Simulation summary

We ran r2SCAN on Ge₂MgS₂Te (space group #156) (remark: without LO-TO splitting) and found that its highest phonon wavenumber at q = 0 (without LO–TO splitting) is 326 cm⁻¹.